When niobium-site yttrium (Y_{Nb}) in Nb2AlC MAX phase (P63/mmc) (1 of 16 replaced) is calculated with HSE12s, the density of states within about 0.4 eV of the Fermi energy is 0.293 states/eV per atom.

When an isolated sheet of NaTaOCl4 (C2/m) (1 ML) is calculated with rev-vdW-DF2, the energy of cleavage is 0.20 J m-2.

We ran DFT-HSE06 on Cs2BeO2(010) surface (C2/m) (t_film = 5.9 Å) and found that its ionisation energy is 3.55 eV.

When MgZr3 (R-3m) is calculated with DFT-r2SCAN, the lattice parameter a is 3.214 Å, the unit-cell edge length c is 31.35 Å, the density is 5.293 g cm⁻³, the mean nearest-neighbor separation is 3.167 Å and the separation of the closest pair of atoms is 3.152 Å.

We ran HSE12s on Pd6Ge2S (P-62m) and found that its theoretical energy band gap is 0.00 eV.

We ran SevenNet-0 (machine-learned potential) on a neutral calcium-on-rhodium antisite (Ca_{Rh}) in Ca2RhIn3 (R-3m) (24-atom cell, μi = μi(pure element)) (remark: doubtful: the cell, or its vacuum, may be too small for this result) and found that its formation energy E_f is 0.86 eV.

We ran HLE16 on the (110) surface of Ga2SnTe (I-42d) (6.5 Å film) and found that its ionisation energy is 5.34 eV.

When Fe5Co4Ni(110) surface (P4/m) (t_film = 8.8 Å) is calculated with r²SCAN+rVV10, the work function is 4.23 eV.